DFT results

When Zn at the In position (Zn$_\text{In}$) in c-indium oxide (charge 0, spin 1/2, on the In site with 6 O at a mean 2.19 Å, about C2 symmetry, nucleus: In with 6 O at 2.17 to 2.22 Å, 2.22 Å from the atom with the most spin, mean of 2 alike) is calculated with DFT-HSE06 (remark: a lower, rearranged state exists; the isotropic part lacks core polarization), the indium-115 isotropic HFC constant is -68.3 MHz and the anisotropic ¹¹⁵In hyperfine interaction constant b (A∥ = a + 2b) is -0.87 MHz.